When a (111) slab of cubic PdMg3 [Pm-3m, no. 221] (4.8 Å film) is calculated with DFT-PBEsol, the electron work function is 3.93 eV.
We ran DFT-PBEsol on a (010) slab of marcasite FeTe2 (18.5 Å film) (remark: doubtful) and found that its electron work function is 4.77 eV.